{"formula": "bare Co(0001)", "case": "ordered monolayer of the carboxylic acid C13H26O2 (R-COOH → RCOO* + ½ H2, R = dodecyl), 5.44 molecules per nm², 2 per cell", "xc": "r2SCAN+rVV10 on rev-vdW-DF2 geometries", "remark": "not checked against measurements", "reaction energy per molecule (from the uncoated surface and the gas, negative if favourable) [eV]": -2.05, "work function of the uncoated surface [eV]": 5.12}
{"formula": "clean tungsten (110) surface", "case": "ordered monolayer of the amine C8H19N (R-NH2 → RNH2*, R = octyl), coverage 3.54 molecules nm⁻², 1 per surface cell", "xc": "optB88-vdW on rev-vdW-DF2 geometries", "remark": "not checked against measurements", "reaction energy per molecule (from the uncoated surface and the gas, negative if favourable) [eV]": -2.06}
{"formula": "clean copper (111) surface", "case": "ordered monolayer of the phosphonic acid C18H39O3P (R-PO(OH)2 → RPO3* + H2, R = octadecyl), coverage 4.55 molecules nm⁻², 1 per surface cell", "xc": "BEEF-vdW on rev-vdW-DF2 geometries", "remark": "not checked against measurements", "reaction energy per molecule (from the uncoated surface and the gas, negative if favourable) [eV]": -1.32, "work function of the uncoated surface [eV]": 4.98}
{"formula": "bare Ru(0001)", "case": "ordered monolayer of the thiol C8H18S (R-SH → RS* + ½ H2, R = octyl), 5.29 molecules per nm², 1 per cell", "xc": "rev-vdW-DF2", "remark": "not checked against measurements", "reaction energy per molecule (from the uncoated surface and the gas, negative if favourable) [eV]": -2.68, "reaction energy per area (from the uncoated surface and the gas, negative if favourable) [eV/nm²]": -14.2, "work function of the uncoated surface [eV]": 5.34}
{"formula": "clean gold (111) surface", "case": "ordered monolayer of the thiol C4H10S (R-SH → RS* + ½ H2, R = butyl), coverage 5.49 molecules nm⁻², 2 per surface cell", "xc": "BEEF-vdW on rev-vdW-DF2 geometries", "remark": "not checked against measurements; without the metal adatoms that real thiolates bind; without the herringbone reconstruction", "reaction energy per molecule (from the uncoated surface and the gas, negative if favourable) [eV]": -0.12}
{"formula": "bare anatase TiO2(101)", "case": "ordered monolayer of the thiol C6H6S (R-SH → RS* + H*, R = phenyl, H* on a surface anion), 3.45 molecules per nm², 2 per cell", "xc": "r2SCAN+rVV10 on rev-vdW-DF2 geometries", "remark": "not checked against measurements", "reaction energy per molecule (from the uncoated surface and the gas, negative if favourable) [eV]": -1.11}
{"formula": "unmodified Cu2O (111) surface", "case": "ordered monolayer of the carboxylic acid C12H24O2 (R-COOH → RCOO* + H*, R = undecyl, H* on a surface anion), coverage 3.23 molecules nm⁻², 1 per surface cell", "xc": "optB88-vdW on rev-vdW-DF2 geometries", "remark": "not checked against measurements; a non-stoichiometric surface may be more stable; protons moved, so the layer isn't quite the equation's product; includes a rearrangement of the surface", "reaction energy per molecule (from the uncoated surface and the gas, negative if favourable) [eV]": -2.75}
{"formula": "pristine (-111) facet of monoclinic-phase HfO2", "case": "ordered monolayer of the sulfonic acid C12H26O3S (R-SO3H → RSO3* + H*, R = dodecyl, H* on a surface anion), coverage 4.58 molecules nm⁻², 2 per surface cell", "xc": "BEEF-vdW on rev-vdW-DF2 geometries", "remark": "not checked against measurements", "reaction energy per molecule (from the uncoated surface and the gas, negative if favourable) [eV]": -2.39}